Calculated properties

Task: estimate the r2SCAN+rVV10 result for vacancy-compensated La-doped Pca2₁ HfO2 (La on 6.25% of cation sites, vacancies on 1.56% of O sites) with the dopants filling adjacent cation planes normal to b in turn (Hf30La2O63 supercell, zero stress).
Answer: cell volume normalized per cation site 33.78 Å³ and d_polar, anion average, referenced to fluorite sites 0.276 Å

Task: estimate the HISS result for an Ir_Ge center in argutite (GeO2) (spin state with total moment 1 μB for defect charge 0 and 0 μB for defect charge -1) (remark: this method missed its lab check).
Answer: acceptor ionization energy (0/-) 3.30 eV and acceptor level (0/-) below Ec 1.74 eV

Task: estimate the LAK on r2SCAN geometries result for an O atom (bonded to 1 Ga and 3 Zn at 1.96 to 2.03 Å) in a-InGaZnO (In:Ga:Zn = 2:1:3) (quenched sample no. 6, free of defects) (remark: such values missed their lab check; a learned potential made the glass).
Answer: C_Q (e²qQ/h) of ¹⁷O -3.07 MHz

Task: estimate the r2SCAN-D4/SMD//B3LYP-D4 result for the aqueous cleavage of the Si-N bond of SiF3-NHSi(CH3)3 (a cluster model of SiCN) by H3PO4 (3 further explicit waters, etchant at 1 mol/L, associative path) (remark: this method missed its lab check).
Answer: ΔG(separated reactants → reactant complex) at 25 °C 28.0 kJ mol⁻¹, ΔG for forming the first intermediate, an adduct, from the separate reactants at 25 °C 9.6 kJ mol⁻¹, ΔG(separated reactants → TS2) at 25 °C (H transfer) 7.8 kJ mol⁻¹, relative Gibbs energy of the adduct INT2 (25 °C, separated reactants as zero) -19.0 kJ mol⁻¹, ΔG‡ for Si-O bond formation via TS3 measured from the separated reactants at 25 °C 3.6 kJ mol⁻¹ and Gibbs free energy of the third intermediate (adduct) relative to the separated reactants at 25 °C -39.7 kJ mol⁻¹

Task: estimate the DFT (LDA) result for a BaTiO3-based perovskite alloy with 2 La on the Ba sublattice and 2 Ga on the Ti sublattice per 8 formula units (unstressed Cm phase, single quasi-random configuration, pseudocubic frame with a ≤ b ≤ c) (remark: the same calculation in r2SCAN+rVV10 missed its lab check; the cell is polar, so this may be a frozen ferroelectric's response).
Answer: soft-mode frequency along the a axis 58 cm-1, ω_soft (E ∥ b) 99 cm-1, polar soft-mode frequency ωSM along c 99 cm-1, soft-mode dielectric strength normalised to the sum over all polar phonons (E ∥ a) 0.79, b-axis soft-mode contribution normalized to the b-axis ionic dielectric constant 0.11 and soft-mode dielectric strength normalised to the sum over all polar phonons (E ∥ c) 0.11

Q: What does LAK on r2SCAN geometries give for an O atom (bonded to 2 Ga and 1 Zn; 3.34 Å from the defect) at an O vacancy (charge 0; the missing O was bonded to 2 Ga and 1 Zn; nearest metals Zn at 1.5 Å, Ga at 1.6 Å, Ga at 1.8 Å, Ga at 3.1 Å and Ga at 3.3 Å) in amorphous Ga-Zn oxide (Ga:Zn = 2:1) (remark: such values missed their lab check; a learned potential made the glass)?
A: The C_Q (e²qQ/h) of ¹⁷O is 4.34 MHz.

Q: What does rev-vdW-DF2 give for SiCl2N(CH3)2* → SiClN(CH3)2* + Cl* on Si/Ti-terminated Ti5Si3(0001) (remark: the program warned about an electronic state; the barrier may be too low, as DFT didn't follow the whole path)?
A: The breaking Si-Cl bond distance at the TS is 2.73 Å, the magnitude of the imaginary vibrational wavenumber at the saddle point, slab kept rigid is 32 cm-1, the q_Bader(ads) at the TS is -0.97 e and the ΔE_ZPE‡ for the forward reaction is -0.03 eV.

Q: What does r2SCAN+rVV10 on rev-vdW-DF2 geometries give for an ordered monolayer of the alkyne C8H6 (R-C≡CH → RCC* + ½ H2, R = phenyl) on Ta(110) (clean surface) (remark: not checked against measurements; a small difference, which magnifies errors)?
A: The incremental reaction energy per added molecule (3.72 → 4.35 nm⁻², negative if exothermic) is -4.4 eV and the incremental reaction energy per added molecule (4.35 → 5.21 nm⁻², negative if exothermic) is -2.2 eV.

Task: estimate the rev-vdW-DF2 result for an ordered monolayer of the sulfonic acid C6H6O3S (R-SO3H → RSO3* + H*, R = phenyl, H* on a surface anion) on bare monoclinic HfO2(001) (3.79 molecules per nm², 2 per cell) (remark: this kind of calculation missed its lab check; such tilts were far too large).
Answer: avg. tail tilt vs. surface normal 41 deg

Q: What does r2SCAN+rVV10 give for ferroelectric orthorhombic (Pca2_1) Hf0.5Zr0.5O2(111) sandwiched between short-circuited Ir(111) electrodes (6 cation planes thick, ordered alloy, fcc Ir strained to fit the film, abrupt single-domain model, polarization counted from cubic fluorite, with 1/2 O added for each outermost cation at its top interface, polarized away from the top interface) (remark: not checked against measurements)?
A: The normal component of the zero-field polarization for the geometry of the film's central layers, measured from centrosymmetric cubic fluorite is 25.3 μC/cm², the mid-film electric displacement is 23.3 μC/cm², the εzz at the film center (relative to bulk at the same in-plane lattice) is 0.2 % and the mean cation–anion relative polar displacement along the plane normal in the bulk is 0.17 Å.

Q: What does r2SCAN+rVV10 give for single Na atom on freestanding 1H-WSe2 monolayer with two adjacent Se column vacancies (four Se atoms missing) (relaxed adsorption geometry)?
A: The minimum Na–Se distance is 3.22 Å.

Task: estimate the r2SCAN+rVV10 result for the band of the antisymmetric C-H stretch of CH3 bonded to C (4 modes per cell) at the reacting site after the step ZnEt* → Zn* + Et* (earlier: ZnEt2 dissociates at its bond to Et) on bare (111)-oriented Ir (lateral cell size 1.0 nm²) (remark: not checked against measurements; noisy force constants; the product may have lower forms).
Answer: IIR per cell (E ⊥ surface) 35 km/mol

Q: What does r2SCAN+rVV10 give for initially bare tetragonal SrTiO3(001), TiO2-ended, after adsorbing 0.8 HF per nm² (1.21 nm² cell)?
A: The mean QTAIM (Bader) atomic charge of added F bonded to 1 Ti is -0.64 e and the d_F-Ti (avg.), added F bound to 1 Ti is 1.776 Å.

Q: What does PBEsol on r2SCAN geometries give for Si solute in VN (P-6m2, hexagonal) (Δμi ≤ 0 and vacancy E_f ≥ 0 as the only bounds on the rich limits, no limits from other compounds) (remark: the same calculation in r2SCAN missed its lab check; this route is in doubt)?
A: The equilibrium activation energy for diffusion by the V vacancy mechanism, relative to its most stable site (V-rich limit) is 7.02 eV, the equilibrium Ea for N-vacancy-assisted diffusion from the ground-state site, V-rich is 4.74 eV, the equilibrium Ea for V-vacancy-assisted diffusion from the ground-state site, N-rich is 4.26 eV and the equilibrium activation energy Q for diffusion via N vacancies in the N-rich limit, measured from its lowest-energy site is 13.01 eV.

Q: What does harmonic transition-state theory on RPBE//rev-vdW-DF2 give for the surface reaction HCOOH_ads → COOH_ads + H_ads on Rh(211) with 9.4 × 10¹⁴ cm⁻² of preadsorbed CO (simulation cell of 1.07 nm² in the surface plane) (remark: the barrier may be too high, as the path starts above the reactants' lowest state; the reactant is unbound in this method, so this means little)?
A: The 200 °C forward rate constant, log10(k/s⁻¹) is 0.8, the 300 °C forward rate constant, log10(k/s⁻¹) is 2.8 and the 400 °C forward rate constant, log10(k/s⁻¹) is 4.2.

Q: What does r2SCAN+rVV10 give for the band of the C-O stretch of CO bonded to Ru (the higher in wavenumber of 2 such; one mode per cell) at the reacting site after the step Ru(chd)(CO)3 → Ru(chd)(CO)2* + CO (chd = 1,3-cyclohexadiene) on α-cristobalite SiO2(101) with 4.9 single silanols per nm² (1.6 nm² cell) (remark: such values missed their lab check in r2SCAN+rVV10; the product may have lower forms)?
A: The harmonic frequency is 1998 cm-1 and the harmonic frequency ω of the deuterated analog (D for H) is 1997 cm-1.

Task: estimate the r2SCAN+rVV10//rev-vdW-DF2 result for the elementary step Ta(CH3OH)(CH3O)(NH2)(ad) → Ta(CH3O)(NH2)(ad) + CH3OH(ad) on ε-TaN(10-11) terminated by N atoms (remark: this method puts whole depositions too far uphill).
Answer: reaction energy with each species adsorbed separately -0.37 eV

Task: estimate the HSE06 on r2SCAN+rVV10 geometries result for Hf0.5Zr0.5O2 + 6.25 at.% Mg + 6.25 at.% W (cation basis), orthorhombic Pbca, antipolar (cell and ions relaxed to zero stress, single Hf14Zr14Mg2W2O64 SQS cell) (remark: not checked against measurements).
Answer: HOMO energy relative to the polar Pca2_1 phase, anion-aligned -0.10 eV and CBO with respect to the polar Pca21 phase, aligned at the anions -0.09 eV

Q: What does PBEsol on rescaled r2SCAN geometries give for a suspended (100)-oriented film, 1.06 nm in thickness, of TiN (Fm-3m, cubic) (5-atomic-layer slab, ordered F adsorption on the top side at a coverage of 5.6 × 10¹⁴ atoms/cm²) (remark: this method missed its lab check on elements' work functions)?
A: The electron work function W, mean of the top and bottom sides is 4.23 eV.

Task: estimate the r2SCAN+rVV10 result for the reaction Si-C + H2S → Si-SH + H-C of one molecule with one Si-C bond in SiOCN glass (H atomic fraction 11%, model stoichiometry Si40O40N18C10H14) (at one 1.98 Å bond picked for a low transition state and for a low product, with the attacked Si bonded to 2 O, 1 N and 1 C, and the leaving C to 2 H and 2 Si at angles of 97°, 109° and 140° to the bond, with the molecule beside it, before it reacts) (remark: the glass is a bond-switching model).
Answer: net atomic charge on the attacked Si (Bader) 3.04 e, net atomic charge of the leaving C from Bader analysis -1.34 e, Bader effective charge of the S atom originating from the molecule 0.08 e and Bader charge of the transferred hydrogen -0.01 e

Task: estimate the r2SCAN on r2SCAN+rVV10 geometries result for a surface Pt atom (bonded to 9 Pt, and to C and Ni of the adsorbate; 0.2 Å above the adsorbate-free surface's top heavy atom; one of 2 alike) beside the adsorbed product of the step Ni(CO)4 → Ni(CO)3* + CO* on adsorbate-free Pt (111) facet (0.94 nm⁻² coverage) (remark: the program warned about the relaxation's electronic state; the product may have lower forms).
Answer: atoms-in-molecules (AIM) charge on Pt in the ground state 0.01 e and Bader charge of Pt with the core hole (hole charge included) 0.06 e

Task: estimate the ωB97M-V/C-PCM//B3LYP-D4 with no outer waters result for ligand substitution in aqueous medium ([Ti(C5H7O2)(OH)3(H2O)] + C5H8O2 ⇄ [TiO(C5H7O2)2(H2O)] + 2 H2O) (ligand, in any protonation state: acetylacetonate) (remark: not checked against measurements, and ωB97M-V/SMD's mean absolute error on binding constants is 9.3 log units).
Answer: log_10 K (25 °C) 2.6

Task: estimate the ωB97X-D3(BJ) result for the reactant-side complex (gas-phase ligand exchange, InCl3 + Ga(CH3)3 → In(CH3)Cl2 + Ga(CH3)2Cl) (multiplicity = 1).
Answer: distance between the In and Cl atoms whose bond is broken in the reaction 2.31 Å, Mayer bond order of the In–Cl bond broken in the reaction 1.00, distance between the Ga and C atoms whose bond is broken in the reaction 2.02 Å, Mayer bond order of the Ga–C bond broken in the reaction 0.87, separation of the indium and carbon atoms between which the reaction forms a bond 2.54 Å and MBO(In–C) for the bond formed during the reaction 0.39

Task: estimate the LAK on r2SCAN geometries result for an In atom (bonded to 5 O and 1 H; to 6 O without the defect; 1.93 Å from the defect) at an O vacancy holding two H (charge 0; as two H on metals; the missing O was bonded to 3 In and 1 Zn; nearest metals In at 2.2 Å, Zn at 2.2 Å, In at 2.3 Å, In at 2.5 Å and Ga at 3.2 Å) in a-InGaZnO (In:Ga:Zn = 4:1:1) (remark: such values missed their lab check, which had only other elements; a learned potential made the glass).
Answer: quadrupole coupling constant C_Q of ¹¹⁵In 62 MHz

Task: estimate the rev-vdW-DF2 result for an ordered monolayer of the thiol C6H6S (R-SH → RS* + ½ H2, R = phenyl) on Re(0001) (clean surface) (molecular coverage 5.08 nm⁻², 2 per periodic cell) (remark: not checked against measurements).
Answer: ΔE_rxn per molecule (vs uncoated surface + gas, negative if favourable) -2.20 eV, areal reaction energy ΔE/A (uncoated surface and gas as reference, ΔE < 0 favorable) -11.2 eV/nm² and surface work function prior to functionalisation 5.28 eV

Q: What does r2SCAN + transition-state theory give for a-In-Ga-Zn-O (In:Ga:Zn = 5:1:3) containing an H_i defect (sample-averaged value) (remark: a learned potential made the glass; the activation energy is too high, to judge by measurements)?
A: The log₁₀(D / cm² s⁻¹) in charge state +1 at 100 °C is -18.8, the log₁₀(D / cm² s⁻¹) in charge state +1 at 200 °C is -15.1 and the log₁₀(D / cm² s⁻¹) in charge state +1 at 300 °C is -12.7.

Q: What does DFT (r2SCAN) give for a Cd_Ta center in Ta2C (P-3m1, trigonal)?
A: The magnetic moment on the Cd atom is 0 μ_B, the V_rel is 3.1 Å³, the minimum Cd-C distance is 2.48 Å and the minimum Cd-Ta distance is 2.86 Å.

Task: estimate the rev-vdW-DF2//r2SCAN+rVV10 result for the removal of one surface atom as HfF(g) on initially clean HfN(100) after adsorption of 19.6 F atoms per nm² (lateral cell area of 0.81 nm²) (remark: not checked against measurements; a rebuilt layer, which a real surface needn't reach; an upper bound; the slab may be too thin).
Answer: E_rem, lowest value among the sites found, any ligands sourced from the surface 7.56 eV

Task: estimate the r2SCAN+rVV10 result for rock salt ZnO with Zr on 4.17% of the cation sites and compensating vacancies on 4.17% of the cation sites (stress-free, one quasi-random Zn44Zr2O48 cell) (remark: the same calculation in HSE06 missed its lab check).
Answer: calculated band gap (counting any defect levels) 1.66 eV

Q: What does hybrid DFT (HSE06) give for an O vacancy with Mg in place of Hf beside it near the interface of monoclinic HfO2(001) on amorphous SiO2 (m-HfO2 side of interface 1, defect-interface separation 0.2 Å) (remark: one site in one model)?
A: The total spin moment in charge state -2 is 0.00 μ_B.

Task: estimate the r2SCAN+rVV10//rev-vdW-DF2 result for dissociation of adsorbed AlFI2 into AlI2* and F* on Al-terminated ZrAl3(110) (D0₂₃ structure) (remark: this method puts whole depositions too far uphill).
Answer: reaction energy with each species adsorbed separately 0.24 eV

Q: What does hybrid DFT (HSE06) give for a Ti_In center in ordered In0.5Al0.5P (P-4m2, tetragonal)?
A: The Ti–P nearest-neighbour bond length for charge +1 is 2.40 Å, the Ti off-site displacement, q = +1 is 0.02 Å, the Ti–P nearest-neighbour bond length for charge 0 is 2.46 Å, the Ti off-site displacement, q = 0 is 0.01 Å, the Ti–P nearest-neighbour bond length for charge -1 is 2.49 Å and the Ti off-site displacement, q = -1 is 0.01 Å.